DFT results

compound; symmetry; theory; remark; E_mix (ref. Ca₂OS and Cd₂OS, both Pmmn) [meV/atom]
orthorhombic CaCd₃O₂S₂; Pmm2, #25; HSE; doubtful: the cell and its end members may not have kept one structure; -39.88